| compound | symmetry | case | theory | net spin on all the Hf atoms [electrons] | net spin on all the O atoms [electrons] | net spin on all the S atoms [electrons] | net spin on all the Zr atoms [electrons] |
|---|---|---|---|---|---|---|---|
| monoclinic hafnium(IV) oxide | No. 14 | complex of a sulfur-for-oxygen substitution and a zirconium-for-hafnium substitution, charge -1, spin 1/2, on the O site with 3 Hf at a mean 2.08 Å, about C1 symmetry | PBEsol on HSE06 geometries | 0.30 | 0.31 | 0.02 | 0.37 |